With SevenNet-l3i5 (machine-learned potential), we obtain for Mo3PbO8 [Immm] a Voigt–Reuss–Hill shear modulus of 54.26 GPa, a Young's modulus E in the Hill approximation of 139.7 GPa, a maximum zone-centre phonon frequency ω_max of the modelled cell of 615.2 1/cm, a Voigt-Reuss-Hill Poisson ratio ν_VRH of 0.287, a polycrystalline P-wave velocity of 5.255 km s⁻¹ and an isotropic aggregate VS of 2.872 km s⁻¹.

With r2SCAN, we obtain for neutral V_{Ti} (8-fold site) in Ti3Mo2Ni [P4/mmm] (24-atom cell) a density of states within about 0.4 eV of the Fermi energy of 1.070 states/eV per atom.